We ran r2SCAN on an H atom (neighbours Zn at 1.61 Å (which has 3 O), Zn at 1.66 Å (3 O); nearest O at 2.27 and 2.67 Å) at interstitial H (charge -1; as H on metal; nearest metals Zn at 1.6 Å, Zn at 1.7 Å, Zn at 2.4 Å, Zn at 2.5 Å and In at 3.1 Å) in amorphous In-Zn-O with In:Zn = 1:5 (remark: such values missed their lab check, which had only other elements; a learned potential made the glass; usually not the lowest form at this charge) and found that its quadrupole coupling C_Q of ²H is 0.072 MHz and its field-gradient asymmetry η is 0.49.
We ran r2SCAN on an H atom (of a hydroxyl; nearest O at 0.969 and 2.55 Å; its O has Zn at 2.17 Å (which has 5 O), In at 2.19 Å (5 O), In at 2.34 Å (6 O)) at interstitial H (charge +1; as a hydroxyl; nearest metals Zn at 2.5 Å, In at 2.6 Å, In at 2.6 Å, In at 3.0 Å and Zn at 3.2 Å) in amorphous In-Zn-O with In:Zn = 5:1 (remark: such values missed their lab check, which had only other elements; a learned potential made the glass) and found that its quadrupole coupling C_Q of ²H is 0.299 MHz and its field-gradient asymmetry η is 0.03.
We ran HSE06 on r2SCAN geometries on an H atom (neighbours Ga at 1.65 Å (which has 4 O), In at 1.93 Å (5 O); nearest O at 2.41 and 2.42 Å) at interstitial H (charge -1; as H on metal; nearest metals Ga at 1.6 Å, In at 1.9 Å, Zn at 2.7 Å, Zn at 3.0 Å and Ga at 3.2 Å) in amorphous 2:1:3 indium-gallium-zinc oxide (remark: such values missed their lab check, which had only other elements; a learned potential made the glass; usually not the lowest form at this charge) and found that its quadrupole coupling C_Q of ²H is 0.076 MHz and its field-gradient asymmetry η is 0.21.
When an H atom (neighbours In at 1.84 Å (which has 5 O), Ga at 1.89 Å (5 O); nearest O at 2.35 and 2.48 Å) at interstitial H (charge -1; as H on metal; nearest metals In at 1.8 Å, Ga at 1.9 Å, Ga at 2.7 Å, Ga at 3.2 Å and In at 3.2 Å) in amorphous In-Ga-Zn oxide (In:Ga:Zn = 2:1:1) is calculated with r2SCAN (remark: such values missed their lab check, which had only other elements; a learned potential made the glass; the structure isn't a minimum in HSE06; usually not the lowest form at this charge; includes a lasting rearrangement of the glass), the quadrupole coupling C_Q of ²H is 0.059 MHz and the field-gradient asymmetry η is 0.23.
We ran r2SCAN on an H atom (neighbours Zn at 1.67 Å (which has 3 O), In at 1.94 Å (5 O); nearest O at 2.49 and 2.62 Å; H at 2.30 Å) at an O vacancy holding two H (charge 0; as two H on metals; the missing O was bonded to 3 In and 1 Zn; nearest metals In at 2.1 Å, In at 2.1 Å, Zn at 2.3 Å, In at 2.5 Å and Zn at 2.9 Å) in amorphous 3:1:1 indium-gallium-zinc oxide (remark: such values missed their lab check, which had only other elements; a learned potential made the glass) and found that its quadrupole coupling C_Q of ²H is 0.068 MHz and its field-gradient asymmetry η is 0.15.
When an H atom (neighbours Zn at 1.62 Å (which has 3 O), Zn at 1.73 Å (4 O); nearest O at 2.57 and 2.67 Å) at an O vacancy with one H 2.2 Å away (charge -1; as H on metal; the missing O was bonded to 2 Ga and 2 Zn; the metals nearest to the vacant site are Ga at 1.4 Å, Ga at 1.6 Å, Zn at 2.1 Å, Zn at 2.6 Å and Zn at 2.7 Å) in amorphous Ga-Zn oxide (Ga:Zn = 1:1) is calculated with r2SCAN (remark: such values missed their lab check, which had only other elements; a learned potential made the glass; metals trap two of the electrons), the quadrupole coupling C_Q of ²H is 0.085 MHz and the field-gradient asymmetry η is 0.09.
We ran HSE06 on r2SCAN geometries on an H atom (neighbours Zn at 1.61 Å (which has 3 O), Zn at 1.67 Å (3 O); nearest O at 2.75 and 2.76 Å) at interstitial H (charge -1; as H on metal; nearest metals Zn at 1.6 Å, Zn at 1.7 Å, Ga at 3.3 Å, Zn at 3.4 Å and Zn at 3.5 Å) in amorphous Ga-Zn-O with Ga:Zn = 1:5 (remark: such values missed their lab check, which had only other elements; a learned potential made the glass; usually not the lowest form at this charge; includes a lasting rearrangement of the glass) and found that its quadrupole coupling C_Q of ²H is 0.070 MHz and its field-gradient asymmetry η is 0.51.
When an H atom (neighbours In at 1.74 Å (which has 4 O); nearest O at 2.67 and 2.84 Å) at interstitial H (charge -1; as H on metal; nearest metals In at 1.7 Å, Zn at 2.7 Å, Zn at 2.9 Å, Ga at 3.3 Å and Ga at 3.8 Å) in amorphous 2:3:1 indium-gallium-zinc oxide is calculated with HSE06 on r2SCAN geometries (remark: such values missed their lab check, which had only other elements; a learned potential made the glass; usually not the lowest form at this charge; includes a lasting rearrangement of the glass), the quadrupole coupling C_Q of ²H is 0.059 MHz and the field-gradient asymmetry η is 0.13.
We ran LAK on r2SCAN geometries on an H atom (of a hydroxyl; nearest O at 1.025 and 1.54 Å; its O has Zn at 2.01 Å (which has 4 O), Zn at 2.06 Å (3 O), Zn at 2.08 Å (5 O)) at interstitial H (charge -1; as a hydroxyl; nearest metals Zn at 2.3 Å, Zn at 2.5 Å, Zn at 2.5 Å, Zn at 2.6 Å and Zn at 2.9 Å) in amorphous 1:1:4 indium-gallium-zinc oxide (remark: such values missed their lab check, which had only other elements; a learned potential made the glass; metals trap two of the electrons, and in HSE06 such forms are almost never as stable as charge +1; includes a lasting rearrangement of the glass) and found that its quadrupole coupling C_Q of ²H is 0.138 MHz and its field-gradient asymmetry η is 0.04.
When an H atom (neighbours In at 1.80 Å (which has 5 O), In at 2.11 Å (6 O); nearest O at 2.49 and 2.52 Å) at an O vacancy with one H 2.3 Å away (charge -1; as H on metal; the missing O was bonded to 1 In and 3 Ga; the metals nearest to the vacant site are Ga at 1.6 Å, Ga at 1.7 Å, Ga at 2.3 Å, In at 2.7 Å and Ga at 3.3 Å) in amorphous In-Ga-O with In:Ga = 1:2 is calculated with r2SCAN (remark: such values missed their lab check, which had only other elements; a learned potential made the glass; metals trap two of the electrons, and in HSE06 such forms are almost never as stable as charge +1), the quadrupole coupling C_Q of ²H is 0.047 MHz and the field-gradient asymmetry η is 0.42.
When an H atom (neighbours Zn at 1.67 Å (which has 3 O), Zn at 1.70 Å (4 O); nearest O at 2.46 and 2.54 Å) at an O vacancy holding one H (charge -1; as H on metal; the missing O was bonded to 4 Zn; nearest metals Zn at 1.6 Å, Zn at 1.6 Å, Zn at 1.8 Å, Zn at 2.1 Å and Zn at 3.3 Å) in amorphous In-Zn-O with In:Zn = 1:2 is calculated with r2SCAN (remark: such values missed their lab check, which had only other elements; a learned potential made the glass; it may ionize in a larger cell; metals trap two of the electrons, and in HSE06 such forms are almost never as stable as charge +1; the sign means little, as η is near 1), the quadrupole coupling C_Q of ²H is -0.042 MHz and the field-gradient asymmetry η is 0.89.
We ran r2SCAN on an H atom (neighbours In at 1.89 Å (which has 5 O), In at 1.97 Å (4 O), In at 2.28 Å (5 O); nearest O at 2.36 and 2.37 Å) at interstitial H (charge -1; as H on metal; nearest metals In at 1.9 Å, In at 2.0 Å, In at 2.3 Å, Ga at 3.2 Å and In at 3.3 Å) in amorphous In-Ga oxide (In:Ga = 2:1) (remark: such values missed their lab check, which had only other elements; a learned potential made the glass; usually not the lowest form at this charge) and found that its quadrupole coupling C_Q of ²H is -0.041 MHz and its field-gradient asymmetry η is 0.66.
We ran LAK on r2SCAN geometries on an H atom (neighbours Zn at 1.76 Å (which has 4 O), Zn at 1.77 Å (4 O); nearest O at 2.50 and 2.52 Å) at interstitial H (charge -1; as H on metal; nearest metals Zn at 1.8 Å, Zn at 1.8 Å, Zn at 2.5 Å, Zn at 2.7 Å and In at 3.0 Å) in amorphous 1:1:2 indium-gallium-zinc oxide (remark: such values missed their lab check, which had only other elements; a learned potential made the glass; usually not the lowest form at this charge) and found that its quadrupole coupling C_Q of ²H is -0.032 MHz and its field-gradient asymmetry η is 0.76.
We ran LAK on r2SCAN geometries on an H atom (neighbours Ga at 1.59 Å (which has 3 O), In at 2.18 Å (5 O); nearest O at 2.45 and 2.55 Å) at an O vacancy holding one H (charge -1; as H on metal; the missing O was bonded to 2 In and 1 Ga; nearest metals In at 1.8 Å, In at 1.8 Å, Ga at 2.1 Å, In at 3.1 Å and Ga at 3.2 Å) in amorphous 4:2:3 indium-gallium-zinc oxide (remark: such values missed their lab check, which had only other elements; a learned potential made the glass; it may ionize in a larger cell; metals trap two of the electrons, and in HSE06 such forms are almost never as stable as charge +1) and found that its quadrupole coupling C_Q of ²H is 0.081 MHz and its field-gradient asymmetry η is 0.06.
We ran HSE06 on r2SCAN geometries on an H atom (neighbours Ga at 1.70 Å (which has 3 O), Zn at 1.72 Å (3 O); nearest O at 2.73 and 2.73 Å) at an O vacancy holding one H (charge +1; as H on metal; the missing O was bonded to 1 Ga and 2 Zn; nearest metals Zn at 1.8 Å, Ga at 1.8 Å, Ga at 2.8 Å, Zn at 2.9 Å and Zn at 3.4 Å) in amorphous 1:3:6 indium-gallium-zinc oxide (remark: such values missed their lab check, which had only other elements; a learned potential made the glass) and found that its quadrupole coupling C_Q of ²H is 0.085 MHz and its field-gradient asymmetry η is 0.08.
We ran LAK on r2SCAN geometries on an H atom (of a hydroxyl; nearest O at 0.978 and 1.97 Å; its O has Zn at 2.13 Å (which has 5 O), In at 2.17 Å (6 O), In at 2.27 Å (6 O)) at interstitial H (charge +1; as a hydroxyl; nearest metals Zn at 2.4 Å, In at 2.5 Å, Zn at 2.5 Å, In at 2.9 Å and Zn at 3.1 Å) in amorphous In-Zn oxide (In:Zn = 2:1) (remark: such values missed their lab check, which had only other elements; a learned potential made the glass) and found that its quadrupole coupling C_Q of ²H is 0.258 MHz and its field-gradient asymmetry η is 0.05.
We ran LAK on r2SCAN geometries on an H atom (neighbours Ga at 1.77 Å (which has 4 O), Ga at 1.77 Å (4 O); nearest O at 2.48 and 2.53 Å) at an O vacancy holding two H (charge +2; as one H on metal and a hydroxyl; the missing O was bonded to 3 Ga; nearest metals Ga at 1.8 Å, Ga at 1.8 Å, Ga at 2.3 Å, Ga at 2.9 Å and Ga at 3.3 Å) in amorphous Ga2O3 (a-Ga2O3) (remark: such values missed their lab check, which had only other elements; a learned potential made the glass) and found that its quadrupole coupling C_Q of ²H is 0.066 MHz and its field-gradient asymmetry η is 0.39.
We ran LAK on r2SCAN geometries on an H atom (of a hydroxyl; nearest O at 1.000 and 1.60 Å; its O has Ga at 1.90 Å (which has 4 O), Zn at 2.11 Å (5 O), Zn at 2.14 Å (5 O)) at interstitial H (charge +1; as a hydroxyl; nearest metals Ga at 2.3 Å, Zn at 2.4 Å, Ga at 2.5 Å, Ga at 2.5 Å and Zn at 2.6 Å) in amorphous Ga-Zn-O with Ga:Zn = 2:1 (remark: such values missed their lab check, which had only other elements; a learned potential made the glass) and found that its quadrupole coupling C_Q of ²H is 0.184 MHz and its field-gradient asymmetry η is 0.14.
We ran r2SCAN on an H atom (neighbours Zn at 1.82 Å (which has 3 O), Zn at 1.87 Å (3 O), In at 1.97 Å (5 O); nearest O at 2.70 and 2.73 Å) at an O vacancy holding two H (charge 0; as two H on metals; the missing O was bonded to 1 In and 3 Zn; nearest metals Zn at 1.8 Å, In at 1.9 Å, Zn at 2.0 Å, Zn at 3.2 Å and Zn at 3.2 Å) in low-density amorphous structure of InGaZnO4 at 4.75 grams per cubic centimetre (remark: such values missed their lab check, which had only other elements; a learned potential made the glass; includes a lasting rearrangement of the glass) and found that its quadrupole coupling C_Q of ²H is -0.040 MHz and its field-gradient asymmetry η is 0.80.
We ran HSE06 on r2SCAN geometries on an H atom (neighbours In at 1.85 Å (which has 5 O), In at 1.97 Å (4 O); nearest O at 2.83 and 2.89 Å) at an O vacancy holding one H (charge -1; as H on metal; the missing O was bonded to 3 In and 1 Ga; nearest metals In at 2.1 Å, In at 2.2 Å, Ga at 2.5 Å, In at 2.7 Å and In at 3.6 Å) in amorphous In-Ga oxide (In:Ga = 3:1) (remark: such values missed their lab check, which had only other elements; a learned potential made the glass; it may ionize in a larger cell; metals trap two of the electrons, and in HSE06 such forms are almost never as stable as charge +1) and found that its quadrupole coupling C_Q of ²H is 0.066 MHz and its field-gradient asymmetry η is 0.13.
When an H atom (neighbours Ga at 1.55 Å (which has 3 O); nearest O at 2.46 and 2.50 Å) at an O vacancy with one H 2.5 Å away (charge +1; as H on metal; the missing O was bonded to 3 Ga; the metals nearest to the vacant site are Ga at 1.8 Å, Ga at 2.2 Å, Ga at 2.3 Å, Zn at 2.8 Å and Ga at 3.1 Å) in amorphous 1:4:1 indium-gallium-zinc oxide is calculated with HSE06 on r2SCAN geometries (remark: such values missed their lab check, which had only other elements; a learned potential made the glass), the quadrupole coupling C_Q of ²H is 0.084 MHz and the field-gradient asymmetry η is 0.07.
We ran HSE06 on r2SCAN geometries on an H atom (neighbours Ga at 1.79 Å (which has 4 O), In at 2.02 Å (5 O); nearest O at 2.49 and 2.56 Å) at an O vacancy holding one H (charge +1; as H on metal; the missing O was bonded to 1 In, 1 Ga and 1 Zn; nearest metals Ga at 1.8 Å, In at 2.1 Å, Zn at 2.3 Å, Ga at 3.1 Å and In at 3.7 Å) in amorphous In-Ga-Zn oxide (In:Ga:Zn = 3:2:1) (remark: such values missed their lab check, which had only other elements; a learned potential made the glass) and found that its quadrupole coupling C_Q of ²H is 0.038 MHz and its field-gradient asymmetry η is 0.73.